r2SCAN meta-GGA run on MgGa6Al2 [C2/c] finished: states at the Fermi level = 0.28 per eV per atom
r²SCAN+U run on tetragonal CoMnCrO4 (cobalt manganese chromium oxide) [P4122, tetragonal] finished: other spins edge below the valence band top = 1.59 eV, other spins edge above the conduction band bottom = 1.71 eV
HSE06 hybrid DFT run on NaTl2CrF6 [Fm-3m] finished: calculated band gap = 4.7 eV
r2SCAN meta-GGA run on cubic Hf3Co6Si2 (hafnium cobalt silicide) [Im-3m, cubic] finished: magnetisation = 0.35 T, spin polarisation at Fermi level = -37 %
r2SCAN meta-GGA run on tetragonal Pd-Au compound PdAu3 [I4/mmm, tetragonal] finished: electrons per atom (filled shells, Pd 4d) = 9.5, band centre from the Fermi level (filled shells, Pd 4d) = -2.10 eV, electrons per atom (filled shells, Au 5d) = 9.8, band centre from the Fermi level (filled shells, Au 5d) = -4.11 eV
r²SCAN+rVV10 run on trigonal Sr-La-Pt-Zn compound Sr3La2Pt4Zn2 [P-3m1, trigonal] finished: plasma frequency = 2.79 eV, rms Fermi velocity = 4.38 ×10⁵ m/s, resistivity times mean free path = 31.4 ×10⁻¹⁶ Ω m², lowest plasma frequency = 2.13 eV, highest plasma frequency = 3.07 eV, resistivity times mean free path along best axis = 27.2 ×10⁻¹⁶ Ω m²
r2SCAN meta-GGA run on monoclinic Y6As2P3Te [C2/m, monoclinic] finished: colour CIELAB (L*) = 65, colour CIELAB (a*) = -1, colour CIELAB (b*) = 0.00, colour CIELAB (C*) = 1
r2SCAN meta-GGA run on orthorhombic La-Pt-Zn compound La2PtZn3 [Pmm2, orthorhombic] finished: elastic constant (C44) = 18.2 GPa, elastic constant (C55) = 14.5 GPa, elastic constant (C66) = 16.1 GPa